Calculations on the initial uptake of bis(ethylcyclopentadienyl)ruthenium after the inhibitor (tert-butyl)(dimethylamino)dimethylsilane (100 Pa; a layer with a one-molecule gap in each cell wherever it stays, which leaves SiOCH with none) on adsorbate-free Cu(111) against model SiOCH (methylated a-SiO2, 2.8 Si-bound CH3 and 1.4 OH per square nanometre) (precursor partial pressure 10 Pa) with transition-state theory on rev-vdW-DF2//r²SCAN+rVV10 (no better than guessing on published processes) (remark: this method missed its lab check on sticking probabilities; first steps on ideal surfaces, not a film's selectivity; one patch of a glass that a learned potential made; the limits are for a further step that takes 1 s or no time; the slab may have a lower form; this approach missed its lab check on selectivity; uptake on Cu(111) may be too high; uptake on SiOCH may be too high) yield a lower bound on the base-10 logarithm of the uptake rate on Cu(111) relative to SiOCH at 150 °C of 12.1, a lower bound on the base-10 logarithm of the uptake rate on Cu(111) relative to SiOCH at 250 °C of 11.2, a lower bound on the base-10 logarithm of the uptake rate on Cu(111) relative to SiOCH at 350 °C of 8.9, a maximum log10 ratio of uptake rates, Cu(111) over SiOCH, at 150 °C (upper bound) of 17.2, a maximum log10 ratio of uptake rates, Cu(111) over SiOCH, at 250 °C (upper bound) of 13.0 and a maximum log10 ratio of uptake rates, Cu(111) over SiOCH, at 350 °C (upper bound) of 10.4.